Compound & System & Method & Remark & Result \\
\hline
otherwise hydrogen-terminated Si(110) surface & reaction Si3H8(g) → SiH(SiH3)2* + H* (dissociative adsorption) at two top atoms that surface each other across a trough (bare Si and bare Si), surface cell area 1.25 nm² & r²SCAN+rVV10 & this method missed its lab check on barriers; the saddle may be that of another motion & activation barrier (from the adsorbed state) 0.02 eV; transition-state energy (relative to the separated reactants) -0.32 eV; reverse barrier 2.26 eV; overall barrier (largest rise from any state to a later one) 0.02 eV \\
OH-terminated SiO$_2$(101) (α-cristobalite, single silanols, 4.9 OH nm⁻²) & etch step (*O)2TiF2 + HF(g) → (*O)TiF3 + *OH (HF breaking the Ti-O back bond; once the site has reacted with 1 HF; Ti in place of the reacting Si atom; the site also has a dative bond to *OH), 1.63 nm² supercell & HSE06-D3(BJ)//r²SCAN+rVV10 & r2SCAN+rVV10 missed its lab check on barriers & activation barrier (from the adsorbed state) 0.65 eV; transition-state energy (relative to the separated reactants) -0.02 eV; reverse barrier (from an intermediate) 0.35 eV \\
Si0.5Ge0.5(100)-(2×1), with one H on each dimer atom & etch step (*Ge)(*GeH)(*Si)SiH + H2O(g) + H2O(g) → (*Ge)(*GeH)(*Si)Si(OH) + H2(g) + H2O(g) (H2O replacing H, with a second H2O as the proton's relay), at a site where one Si atom starts bonded to H at 1.49, Si at 2.36, Ge at 2.40, Ge at 2.45 Å, 1.22 nm² cell & HSE06-D3(BJ)//r²SCAN+rVV10 & r2SCAN+rVV10 missed its lab check on barriers; one random arrangement of the alloy & activation barrier (from the adsorbed state) 1.19 eV; transition-state energy (relative to the separated reactants) 0.60 eV; reverse barrier (from the adsorbed products) 1.56 eV; overall barrier (largest rise from any state to a later one, desorption included) 1.19 eV \\
Mo(110) with its terrace covered by 8.0 F per nm² & etch step *MoOF3 + *F → MoOF4(g) (the Mo is an adatom, and takes F from the terrace), surface unit cell of 1.12 nm² & RPBE//r²SCAN+rVV10 & not checked against measurements; a higher saddle may lie on the way; the reference surface isn't in its lowest form & activation barrier 1.02 eV; reverse barrier (from the adsorbed products) 0.72 eV; overall barrier (largest rise from any state to a later one, desorption included) 1.32 eV \\
GaAs(100)-(2×2), ending in As dimers with one H each & etch step *AsH + HF(g) → F (on 2 Ga) + *AsH-H (HF splitting its H-F bond), surface unit cell of 1.28 nm² & rev-vdW-DF2//r²SCAN+rVV10 & not checked against measurements & activation barrier (from the adsorbed state) 0.86 eV; transition-state energy (relative to the separated reactants) 0.60 eV; reverse barrier 0.88 eV \\
clean Si$_{0.75}$Ge$_{0.25}$(001)-(2×1), coherently strained to the Si lattice constant (−1.0%) & reaction SiH4(g) → SiH3* + H* (dissociative adsorption) at the two atoms of one dimer (bare Ge and bare Ge), surface cell area 2.36 nm² & HSE06-D3(BJ)//r²SCAN+rVV10 & r2SCAN+rVV10 missed its lab check on barriers; one random arrangement of the alloy & activation barrier (from the adsorbed state) 0.70 eV; transition-state energy (relative to the separated reactants) 0.19 eV; reverse barrier 1.85 eV; overall barrier (largest rise from any state to a later one) 0.70 eV \\
a-Si$_3$N$_4$ slab terminated by NH$_2$ (4.3 nm⁻²) and NH (4.3 nm⁻²) & reaction N-H* + Ru(PhEt)(Et-chd) → N-Ru(Et-chd)(PhEt·H)* (Ru(PhEt)(Et-chd) = (1-ethyl-1,4-cyclohexadiene)(ethylbenzene)ruthenium) at a full inhibitor layer of acetic acid (bound by AcOH + NH2* → C2H3O2* + NH3; 4.3 per nm²), 1.16 nm² surface unit cell & rev-vdW-DF2//r²SCAN+rVV10 & not checked against measurements; crowded by its periodic images; its edge-sharing tetrahedra may be unusually reactive; one patch of a glass that a learned potential made; the slab has a lower form & activation barrier (from the adsorbed state) 3.37 eV \\
H-terminated Ge(001)-(2×1) except at the reaction site & reaction SiH3* + H* → SiH2* + H2(g) (elimination from an adsorbed fragment; the group's H leaves with the other site's H) at neighbouring atoms of two dimers in one row (Ge-SiH3 and Ge-H), surface cell area 2.56 nm² & HSE06-D3(BJ)//r²SCAN+rVV10 with a ωB97M-V cluster correction & not checked against measurements; may be too high, as the path was followed without spin & activation barrier 2.59 eV \\
GaN(0001), with OH on three in four of the top Ga atoms and H2O on the rest & reaction O-H* + Hf(NMe2)4 → O-Hf(NMe2)3* + HNMe2 (first ligand exchange), surface cell area 1.05 nm² & rev-vdW-DF2//r²SCAN+rVV10 & r2SCAN+rVV10 missed its lab check on barriers; a barrierless path may exist; a lower path may exist; the polar slab has an unscreened field & activation barrier (from the adsorbed state) 0.39 eV; transition-state energy (relative to the separated reactants) -0.47 eV \\
a-Ta$_3$N$_5$ & reaction Ta-N + H2O → Ta-OH + H-N of one molecule with one Ta-N bond, at the bond with the lowest TS energy found & r²SCAN+rVV10 & barely checked against measurements; a learned potential made the glass; probably about 0.2 eV too low, to judge by coupled cluster on molecules; the search is unsure in glasses with a metal; the molecule may have easier ways to react; the attacked bond doesn't fully break & activation barrier (from the molecule's lowest state beside the bond) 0.05 eV \\
bare Co(0001) & reaction C4H9S* → C4H9* + S* at a full inhibitor layer of butanethiol (bound by BuSH → C4H9S* + ½ H2; 6.1 per nm²), 1.47 nm² cell & optB88-vdW//r²SCAN+rVV10 & r2SCAN+rVV10 missed its lab check on layers' densities and losses; other bonds change too & activation barrier 0.90 eV \\
amorphous HfO2 with 6.7 F per nm² & ligand transfer F* + Hacac → acac* + HF, which hands acac to a top Hf atom (originally bonded to 5 F and 1 O), 1.19 nm² cell & rev-vdW-DF2//r²SCAN+rVV10 & r2SCAN+rVV10 missed its lab check on barriers; a higher saddle may lie on the way; one patch of a glass that a learned potential made; the barrier may be largely the molecule's release from another site; the saddle may be that of another motion; the surface is metastable, as it has a lower form & activation barrier (from the adsorbed state) 1.15 eV; transition-state energy (relative to the separated reactants) -0.23 eV; reverse barrier (from an intermediate) 0.50 eV \\
clean (110) facet of W & reaction C2H3O2* → CH3* + CO2 at a full inhibitor layer of acetic acid (bound by AcOH → C2H3O2* + ½ H2; 7.4 per nm²), 1.48 nm² surface unit cell & optB88-vdW//r²SCAN+rVV10 & r2SCAN+rVV10 missed its lab check on layers' densities and losses; a higher saddle may lie on the way & activation barrier 3.33 eV \\
hydroxylated monoclinic ZrO2(-111), with 2.3 terminal OH, 2.3 bridging OH and 2.3 H2O per nm² & reaction O-H* + Hf(NEtMe)4 → O-Hf(NEtMe)3* + HNEtMe (first ligand exchange), 1.33 nm² cell & ωB97M-V//r²SCAN+rVV10 & r2SCAN+rVV10 missed its lab check on barriers; a higher saddle may lie on the way; the saddle covers only a later part of the step & activation barrier (from the start of the path) 0.16 eV; transition-state energy (relative to the separated reactants) -1.74 eV; reverse barrier (from the adsorbed products) 0.81 eV; overall barrier (largest rise from any state to a later one, desorption included) 0.64 eV \\
hydroxylated α-Al$_2$O$_3$ substrate, (0001) face, bridging OH site density 15.3 nm⁻² & reaction O-H* + SiMe3(NHSiMe3) → O-SiMe3* + SiMe3(NH2) (first ligand exchange), surface cell area 1.37 nm² & r²SCAN+rVV10 & this method missed its lab check on barriers & activation barrier (from the adsorbed state) 2.15 eV; transition-state energy (relative to the separated reactants) 1.35 eV; reverse barrier (from the adsorbed products) 2.32 eV; overall barrier (largest rise from any state to a later one, desorption included) 2.15 eV \\
non-crystalline Ta$_2$O$_5$ with 4.7 surface OH groups per square nanometer & reaction MoCl5 → MoCl4* + Cl* at a full inhibitor layer of butanethiol (bound by BuSH + OH* → C4H9S* + H2O; 3.1 per nm²), 1.27 nm² surface unit cell & optB88-vdW//r²SCAN+rVV10 & not checked against measurements; an unconfirmed saddle; one patch of a glass that a learned potential made; the slab has a lower form & activation barrier (from the adsorbed state) 1.26 eV \\